## PtMg (space group P4/mmm, tetragonal)
PET-OMat-S (machine-learned potential) results
lowest optical-branch frequency at the BZ center (negative for an imaginary mode): 227.7 1/cm

## SnTi₄GeAs₂Te₄ (space group I-42m, tetragonal)
r2SCAN+D3(BJ) results
length of lattice vector a: 5.459 Å
c-axis lattice parameter: 16.17 Å
theoretical density: 7.187 g/cc
average distance from each atom to its closest neighbor: 2.785 Å
min. Ti–1NN distance: 2.732 Å
d_max from Ti to its first coordination shell: 3.048 Å